| Crystal | Symmetry | Case | Theory | Remark | Result |
|---|---|---|---|---|---|
| TaS5 | P21/m, #11 | 2D form, 1L | r²SCAN+D3(BJ) | - | mean nearest-neighbour (NN) spacing 2.161 Å; thickness between the outermost atoms 4.162 Å; a-axis length 3.459 Å; b-axis lattice constant 11.88 Å |
| TiMoC | - | slab model of the (11-20) surface, ~8 Å thick, outermost Ti replaced by Al | DFT-HSE06 | - | E_vac − E_F 4.06 eV |
| Ca4MgSn3 | C2/c | - | DFT-PBEsol | - | DOS near E_F (about ±0.4 eV) 0.631 states/eV per atom |
| CuO2Br | R-3m, #166 | (11-20) slab, t_film = 9.4 Å | DFT-r2SCAN | doubtful | E_vac − E_F 5.98 eV |
| Cd2TaNbO7 | Cm, #8 | - | DFT-PBEsol | doubtful | hole eff. mass (directional harmonic avg.) 1.665 m₀ |
| MgCdZn6Se8 | P-4m2, #115 | neutral missing Se atom (next to 1 Cd and 3 Zn), vs. pure elements, 32 atoms/cell | DFT-r2SCAN | - | formation energy 3.34 eV |
| MgY2CoO6 | R-3, #148 | - | DFT-PBEsol | - | magnetic moment per atom 0.10 μB per atom |
| Rh4PtGa5 | P4/mmm | (110) surface, 4.1 Å film | DFT-PBEsol | doubtful | DOS near E_F (about ±0.2 eV) 0.529 states/eV per atom |
| Y2CN2O2 | P-3m1, #164 | (11-20) slab, t_film = 3.7 Å | DFT-HSE06 | - | conduction band minimum below the vacuum level 1.41 eV |
| Co3NiO8 | R-3m, #166 | 2D form, 1L | rVV10 | - | E_form -0.93 eV atom⁻¹ |
| Cu | Fm-3m | Be substituting for Cu, 3.7% Be | DFT-r2SCAN | - | a-axis length 3.565 Å; doped-site bond distance d_avg, averaged over the 12 nearest neighbours 2.493 Å; relative change in mean atomic volume -0.878 % |
| CdZn3S2Te2 | P3m1 | - | PET-MAD-S 1.6 (machine-learned potential) | - | volume 25.4 A^3/atom |
| HgZn2STe2 | P3m1, #156 | neutral missing Hg atom, simulation box of 24 atoms | DFT-HSE06 | - | theoretical max. energy gap near E_F 0.816 eV; theoretical E_gap (HOMO-LUMO) 0.000 eV |
| GeSiC2 | Ama2 | (100) surface, 5.3 Å film | DFT-PBEsol | - | conduction band minimum below the vacuum level 4.59 eV |
| HfTiNi2Si2 | R3m, #160 | (11-20) slab, t_film = 4.0 Å | DFT-HSE06 | - | theoretical lowest direct bandgap 0.689 eV |
| Ca8Bi5S | I-4 | Pb substituting for Bi (site 1 of 2), 1 in 10 | DFT-r2SCAN | - | a-axis length 9.472 Å; lattice parameter c 9.685 Å; doped-site bond distance d_avg, averaged over the 8 nearest neighbours 3.382 Å; relative change in mean atomic volume 0.482 % |
| Nb3S4 | P63/m, #176 | O on the S site (6-fold site), 1/16 substitution | rSCAN | doubtful: it includes the strain energy of another functional's geometry | substitution energy E_sub -0.62 eV |
| CaY6Se8 | Fm-3m, #225 | neutral missing Se atom (6-fold site), simulation box of 60 atoms | AM05 | doubtful | DOS near E_F (about ±0.4 eV) 0.367 states/eV per atom |
| Ta3TeI7 | P63mc, #186 | - | optB88-vdW | - | hole eff. mass (directional harmonic avg.) 4.710 m₀ |
| RbAmO2F2 | R-3m, #166 | - | DFT-PBEsol | - | Hill shear modulus 24.93 GPa; isotropic Young's modulus in the Voigt–Reuss–Hill (VRH) scheme 64.48 GPa; elastic stiffness constant C11 102.0 GPa; elastic stiffness constant C12 57.34 GPa; elastic stiffness constant C13 28.44 GPa; elastic stiffness constant C33 62.63 GPa |
| Co2Mn3O8 | C2/m, #12 | neutral missing Mn atom (site 1 of 2), vs. pure elements, 26 atoms/cell | DFT-PBEsol | doubtful | formation energy 3.87 eV |
| fluorite-type PtSn2 | Fm-3m, #225 | Pb on the Pt site, 1/8 substitution | DFT-r2SCAN | doubtful | substitution energy E_sub 3.52 eV |
| CaC12 | P6/mmm, #191 | 2D form, 2-layer slab | DFT-r2SCAN | - | E_vac − E_F 3.50 eV |
| GaAlAsSb | R3m | neutral Sb-on-Al antisite (next to 3 As and 1 Sb), 32-atom cell | DFT-r2SCAN | - | avg. 1NN radial relaxation around the defect (+ outward, − inward) 0.208 Å; largest host-atom relaxation distance 0.266 Å |